According to DD-PBE0 on HSE06 geometries, Na on Ga's site in wurtzite GaN in P63mc (charge 0, spin 1, about Cs symmetry, nucleus: N with 3 Ga at 1.94 to 1.96 Å and 1 Na at 2.25 Å, with the most spin, mean of 2 alike) has a ¹⁴N isotropic hyperfine coupling constant of 11.7 MHz, a nitrogen-14 anisotropic hyperfine parameter (A∥ − a)/2 of 17.3 MHz, a ¹⁴N nuclear quadrupole coupling constant of 3.71 MHz and an integrated spin magnetization in the atom's Voronoi volume of 0.734 electrons.

According to DFT-HSE06, As_Al in AlN (charge -1, spin 1/2, about Cs symmetry, nucleus: N with 4 Al at 1.88 to 1.90 Å, 3.33 Å from the atom with the most spin, mean of 2 alike) (remark: this charge is never the stable one) has a ¹⁴N isotropic hyperfine coupling constant of 5.42 MHz, a nitrogen-14 anisotropic hyperfine parameter (A∥ − a)/2 of 0.85 MHz, a ¹⁴N nuclear quadrupole coupling constant of 0.13 MHz, an EFG asymmetry parameter η of 0.88, an integrated spin magnetization in the atom's Voronoi volume of 0.023 electrons and a s-orbital spin population in the atom's PAW sphere of 0.002 electrons.

According to PBEsol on HSE06 geometries, the B_Si-Vac_N complex in beta-Si₃N₄ in P6₃/m, hexagonal (charge -1, spin 1/2, on the N site with 3 Si at a mean 1.73 Å, about Cs symmetry, nucleus: N with 3 Si at 1.73 to 1.74 Å, 4.49 Å from the atom with the most spin, mean of 2 alike) (remark: this charge is never the stable one) has a ¹⁴N isotropic hyperfine coupling constant of 4.12 MHz, a nitrogen-14 anisotropic hyperfine parameter (A∥ − a)/2 of 0.18 MHz, a ¹⁴N nuclear quadrupole coupling constant of -2.18 MHz and an integrated spin magnetization in the atom's Voronoi volume of 0.006 electrons.

At the PBEsol on HSE06 geometries level, the O_N-Vac_N complex in sinoite (Si₂N₂O) (charge -1, spin 1/2, about C1 symmetry, nucleus: N with 3 Si at 1.71 to 1.80 Å, 3.77 Å from the atom with the most spin) shows a ¹⁴N isotropic hyperfine coupling constant of 31.7 MHz, a nitrogen-14 anisotropic hyperfine parameter (A∥ − a)/2 of 1.85 MHz, a ¹⁴N nuclear quadrupole coupling constant of -2.16 MHz and an integrated spin magnetization in the atom's Voronoi volume of 0.054 electrons.